Simulation summary

InAlB2As4 (Pmm2)
functional: AFQMC
cohesive energy: 3.778 eV/atom

Pb<sub>4</sub>Be<sub>2</sub>S<sub>3</sub>Se<sub>3</sub> (C2/m, no. 12)
functional: hybrid DFT (HSE06)
volume: 28.1 Å³/atom

MgMoSe<sub>4</sub> (P2/c, no. 13)
functional: WC
density of states within about 0.4 eV of the Fermi level: 0.500 states/eV per atom

KCdSbBr<sub>5</sub>Cl (P1, no. 1)
functional: DFT (r2SCAN)
remark: doubtful
hole mass (harmonic mean over directions): 3.345 m_e